## zircon-type LuVO4 (I41/amd), (100) surface, slab: large
the study of adsorption in HSE06 (starting from r2SCAN's structures) results
H₂O adsorption energy (HSE06): -0.77 eV

## CoNbO4 (C2/m), (001) surface
the study of adsorption in HSE06 (starting from r2SCAN's structures) results
H₂O adsorption energy (HSE06): -1.00 eV
NH₃ adsorption energy (HSE06): -1.41 eV
ΔEad(H₂O) − ΔEad(NH₃) from hybrid DFT (HSE06): 0.40 eV

## orthorhombic ZnBeO₂ (zinc beryllium oxide) (Pna2₁), (100) slab
the study of adsorption in HSE06 (starting from r2SCAN's structures) results
H₂O adsorption energy (HSE06): -1.12 eV

## GaP (gallium(III) phosphide), (110) slab, slab: large
the study of adsorption in HSE06 (starting from r2SCAN's structures) results
H₂O adsorption energy (HSE06): -0.87 eV